We ran HSE06 on NaErSi₂O₆ (C2/c) (remark: 4f levels left out) and found that its calculated band gap is 6.79 eV. When Ba₂HgSbP (P2₁/m) is calculated with r²SCAN+rVV10, the calculated band gap is 0.45 eV. We ran r²SCAN+rVV10 on KCuTeBr₆ (C2) and found that its calculated band gap is 1.27 eV. When Cs₃RbCr₂O₈ (P-3m1) is calculated with r2SCAN, the calculated band gap is 3.41 eV. We ran r2SCAN on SrRu2C2 (Fddd) and found that its calculated band gap is 0.00 eV. We ran r²SCAN+rVV10 on LaNCl₃ (P-1) and found that its calculated band gap is 4.51 eV. When Tl₂Np₂ZrSe₆ (C2/m) is calculated with r²SCAN+rVV10, the calculated band gap is 0.45 eV. We ran HSE06 on CuNiF₂ (R-3m) and found that its calculated band gap is 0.00 eV. We ran HSE06 on manganese tris(metaphosphate) (MnP₃O₉) (Cc) and found that its calculated band gap is 3.48 eV. When NaNpGeO₅ (C2/c) is calculated with r²SCAN+U, the calculated band gap is 1.90 eV. We ran r2SCAN on Cs3RbCd2Pb2 (Pm) and found that its calculated band gap is 0.47 eV. When CaGdCuS₃ (Cmcm) is calculated with HSE06, the calculated band gap is 2.12 eV.